{"formula": "monoclinic HfO2", "case": "interstitial copper atom adjacent to a substitutional scandium impurity at the hafnium site, charge +1, spin 1/2, about C1 symmetry, nucleus: O with 1 Cu at 1.91 Å, 2 Hf at 2.11 to 2.18 Å and 1 Sc at 2.21 Å, 1.91 Å from the atom with the most spin", "xc": "r2SCAN on HSE06 geometries", "quadrupolar coupling constant χ of oxygen-17 [MHz]": -3.64, "local spin population from Voronoi analysis [electrons]": 0.102}
{"formula": "monoclinic ZrO2", "sg": "P2_1/c, no. 14", "case": "substitutional tantalum impurity at the zirconium site adjacent to a substitutional carbon impurity at the oxygen site, charge 0, spin 1/2, on the O site with 4 Zr at a mean 2.21 Å, about C1 symmetry, nucleus: O with 3 Zr at 2.15 to 2.30 Å and 1 Ta at 2.28 Å, 2.63 Å from the atom with the most spin", "xc": "r2SCAN on HSE06 geometries", "remark": "this charge is never the stable one", "quadrupolar coupling constant χ of oxygen-17 [MHz]": -1.57, "local spin population from Voronoi analysis [electrons]": 0.031}
{"formula": "α-Al2O3", "case": "substitutional zirconium impurity at the aluminum site adjacent to a substitutional silicon impurity at the aluminum site, charge -1, spin 1/2, about C1 symmetry, nucleus: O with 2 Al at 1.73 to 1.74 Å and 1 Zr at 2.10 Å, 2.1 Å from the atom with the most spin", "xc": "r2SCAN on HSE06 geometries", "remark": "this charge is never the stable one", "quadrupolar coupling constant χ of oxygen-17 [MHz]": -2.58, "local spin population from Voronoi analysis [electrons]": 0.056}
{"formula": "HfZrO4", "sg": "Pc", "case": "Al on Zr's site next to La on Hf's site, polar orthorhombic phase, Hf and Zr in alternate (001) planes, charge -1, spin 1/2, about C1 symmetry, nucleus: O with 2 Hf at 2.04 to 2.14 Å and 1 Zr at 2.16 Å, 4.6 Å from the atom with the most spin", "xc": "r2SCAN on HSE06 geometries", "remark": "this charge is never the stable one", "quadrupolar coupling constant χ of oxygen-17 [MHz]": 1.30, "local spin population from Voronoi analysis [electrons]": 0.036}